[r2SCAN+rVV10] unmodified (10-10) surface of B4-type (wurtzite) ZnO, ligand transfer O* + SOBr2 → O-SOBr* + Br*, which hands Br to a top Zn atom (originally bonded to 3 O), 1.34 nm² cell (remark: other bonds change too; the saddle covers only a later part of the step): transition-state Bader charge of the reacting Zn atom = 1.26 e, transition-state Bader charge of the reacting O atom = -1.33 e, transition-state Bader charge of the reacting S atom = 2.30 e, transition-state Bader charge of the reacting Br atom = -0.47 e